[r²SCAN on r²SCAN+rVV10 geometries] amorphous-phase SiO₂, one NH3 molecule, bottleneck geometry for a single cell: centre to nearest atom of the empty glass 2.2 Å, ring composition 12 Si and 12 O, shortest guest–glass separation H···O 2.10 Å (remark: not checked against measurements; a learned potential made the glass; a lower path may be missing): permeation barrier (highest point on the lowest-barrier path through the glass, relative to the free gas) = 0.69 eV, ETS − E_min for diffusion (TS: highest point of the easiest path through the glass, min: lowest-energy site) = 1.21 eV
[r²SCAN+rVV10] organosilica glass (SiCOH) with Si:CH3 = 3:2 (model composition Si₂₇C₁₈O₄₅H₅₄), one CO molecule, diffusion bottleneck in a single cell, its center 1.86 Å from the closest atom of the guest-free glass, closest contact d(C–H) = 2.44 Å (remark: not checked against measurements; the glass is a bond-switching model): permeation barrier (highest point on the lowest-barrier path through the glass, relative to the free gas) = 0.13 eV, ETS − E_min for diffusion (TS: highest point of the easiest path through the glass, min: lowest-energy site) = 0.40 eV, permeation-barrier zero-point correction ΔE_ZPE = 0.03 eV